First-principles data

| crystal | space group | system | theory | remark | result |
|---|---|---|---|---|---|
| SnPd₂Te₃Se₃ | P3m1, no. 156 | - | r²SCAN-L | - | density of states N(E) averaged over approximately E_F ± 0.2 eV 0.488 states/eV per atom |
| HgSnSeTe | Amm2 | - | r²SCAN+rVV10 | - | theoretical density 7.695 g/cm³; mean nearest-neighbour (NN) spacing 2.807 Å; unit-cell parameter a 4.169 Å; lattice constant b 4.083 Å; lattice parameter c 13.34 Å; Hg-site bond length averaged over the 5 nearest neighbours 3.043 Å |
| GeSc₂S₂Te₂ | Imm2, no. 44 | - | r²SCAN+rVV10 | - | mean atomic volume 25 Å3/atom |
| C₃H₃IO₂ | Cmce, no. 64 | under 1 GPa | HSE06+D3(BJ) | - | m_e* 1.67 m_e |
| Cd10SSeTe8 | C2/m | - | HSE06 | - | theoretical band gap 0.0 eV |
| MgVF6 | C2/m | C2/m order with 56% unlike pairs | r2SCAN | - | net magnetization 0.1 μ_B/atom |
| Co2AgCu | Pmma | - | HSEsol | - | theoretical band gap 0.0 eV |
| B2 FeSi | - | under uniaxial strain of -1% in the [001] direction | r2SCAN | doubtful | Fermi velocity averaged over the Fermi surface 1.505 10⁵ m/s |
| Sc₄HfCd₅ | P4/mmm, no. 123 | - | r2SCAN | - | theoretical band gap 0.0 eV |
| Pt₁₂In₂AlGa | I4/mmm, no. 139 | - | SevenNet-l3i5 (machine-learned potential) | - | elastic constant C44 63.29 GPa; Voigt-Reuss-Hill Poisson ratio ν_VRH 0.377; polycrystalline P-wave velocity 4.072 km/s; polycrystalline transverse sound velocity 1.811 km/s; elastic-constant Debye temperature T_D 241.8 K |
| HfTi3Ge4 | Pmmm | - | PET-MAD-S 1.6 (machine-learned potential) | - | mean atomic volume 17 Å3/atom |
| Ta4RhSi | I422 | - | LDA | - | density of states N(E) averaged over approximately E_F ± 0.2 eV 0.804 states/eV per atom |